{"formula": "reconstructed amorphous Al2O3 with OH, plus 0.9 HF per nm²", "case": "recoil ejection of F from the surface, 8.697 eV primary knock-on atom F, 0.72 Å deeper than the outermost atom, 1 F–Al bond to the slab, directed along the normal toward vacuum, 1.11 nm² cell, 0 K, one simulation", "xc": "r²SCAN molecular dynamics", "remark": "a learned potential made the glass", "rise of the F (at 5.89 fs) [Å]": 0.54, "rise of the F (at 12.51 fs) [Å]": 1.07, "rise of the F (at 18.81 fs) [Å]": 1.51, "rise of the F (at 27.42 fs) [Å]": 2.03, "rise of the F (at 37.92 fs) [Å]": 2.57, "rise of the F (at 48.42 fs) [Å]": 3.04}
{"formula": "initially bare MgO(100) surface with O replaced by 2 F (0.7 per nm²)", "case": "recoil ejection of F from the surface, outward normal impulse on the fluorine atom, bound to the surface via 5 magnesium neighbors and recessed 1.86 Å from the highest atom, recoil energy 15.3 eV, one trajectory in a 1.41 nm² cell at 0 K", "xc": "r²SCAN molecular dynamics", "rise of the F (at 4.37 fs) [Å]": 0.54, "rise of the F (at 9.06 fs) [Å]": 1.07, "rise of the F (at 13.37 fs) [Å]": 1.50, "rise of the F (at 19.73 fs) [Å]": 2.07, "rise of the F (at 25.43 fs) [Å]": 2.53, "rise of the F (at 32.48 fs) [Å]": 3.04}
{"formula": "F-modified Al(111) (10.9 F nm⁻² added to the bare surface)", "case": "recoil ejection of F from the surface, T = 0 K, cell area A = 0.83 nm², E_recoil = 8.906 eV, outward and ⊥ surface, outermost F bound to 1 surface Al, single trajectory", "xc": "r²SCAN molecular dynamics", "rise of the F (at 5.88 fs) [Å]": 0.54, "rise of the F (at 12.74 fs) [Å]": 1.07, "rise of the F (at 19.54 fs) [Å]": 1.51, "rise of the F (at 29.22 fs) [Å]": 2.03, "rise of the F (at 40.29 fs) [Å]": 2.56, "rise of the F (at 50.22 fs) [Å]": 3.00}